DFT results

## α-quartz GeO2 (P3221), (0001) surface, 7.6-Å-thick slab
DFT-PBEsol results
average nearest-neighbor distance ⟨d_NN⟩: 1.758 angstrom
vertical distance between the film's topmost and bottommost nuclei: 5.548 angstrom
min. internuclear distance: 1.729 angstrom

## beta-PtI2, (010) surface, 12.8-Å-thick slab
DFT-PBEsol results
average nearest-neighbor distance ⟨d_NN⟩: 2.578 angstrom
vertical distance between the film's topmost and bottommost nuclei: 10.80 angstrom
min. internuclear distance: 2.525 angstrom

## NbP (I41md), (100) surface, 10.0 Å film
DFT-PBE results
average nearest-neighbor distance ⟨d_NN⟩: 2.480 angstrom
vertical distance between the film's topmost and bottommost nuclei: 8.458 angstrom
min. internuclear distance: 2.400 angstrom

## zincblende AlP, (110) surface, 3.9-Å-thick slab
DFT-PBEsol results
average nearest-neighbor distance ⟨d_NN⟩: 2.292 angstrom
vertical distance between the film's topmost and bottommost nuclei: 2.303 angstrom
min. internuclear distance: 2.292 angstrom

## trigonal Hf1 Se1 Te1 (P-3m1), isolated sheet, 4 layers thick
PBE+D3(BJ) results
average nearest-neighbor distance ⟨d_NN⟩: 2.736 angstrom
thickness t measured between outermost atomic centres: 22.44 angstrom
average spacing between adjacent layers: 6.311 angstrom

## hexagonal GaTe, isolated sheet, 1-layer
PBE+D3(BJ) results
average nearest-neighbor distance ⟨d_NN⟩: 2.564 angstrom
thickness t measured between outermost atomic centres: 5.006 angstrom
unit-cell parameter a: 4.082 angstrom

## hexagonal C2 Si1 Ti1 (P63mc), (11-20) surface, 6.5-Å-thick slab
DFT-PBE results
average nearest-neighbor distance ⟨d_NN⟩: 1.875 angstrom
vertical distance between the film's topmost and bottommost nuclei: 5.074 angstrom
min. internuclear distance: 1.805 angstrom

## SnSiO4 (Cmmm), (010) surface, 9.6 Å film
DFT (LDA) results
average nearest-neighbor distance ⟨d_NN⟩: 1.836 angstrom
vertical distance between the film's topmost and bottommost nuclei: 8.700 angstrom
min. internuclear distance: 1.715 angstrom

## orthorhombic C1 N2 Ta3 (Amm2), (010) surface, 4.6-Å-thick slab
DFT-PBE results
average nearest-neighbor distance ⟨d_NN⟩: 2.026 angstrom
vertical distance between the film's topmost and bottommost nuclei: 3.511 angstrom
min. internuclear distance: 1.999 angstrom

## orthorhombic Nb2 Ni1 S5 (Cmcm), isolated sheet, 1-layer
PBE+D3(BJ) results
average nearest-neighbor distance ⟨d_NN⟩: 2.337 angstrom
thickness t measured between outermost atomic centres: 4.068 angstrom
unit-cell parameter a: 3.358 angstrom
b-axis lattice constant: 15.02 angstrom

## monoclinic Al3 Si1 Sn1 Y2 (Cm), (010) surface, 6.2-Å-thick slab
DFT-PBEsol results
average nearest-neighbor distance ⟨d_NN⟩: 2.725 angstrom
vertical distance between the film's topmost and bottommost nuclei: 4.894 angstrom
min. internuclear distance: 2.517 angstrom

## Fe4 Ni1, film, in (001) orientation,, roughly 7 Å in thickness, outermost Fe sites occupied by W
DFT-PBE results
average nearest-neighbor distance ⟨d_NN⟩: 2.482 angstrom
thickness t measured between outermost atomic centres: 5.778 angstrom
minimum distance d_min from a substitution site to any atom in the rest of the slab: 2.523 angstrom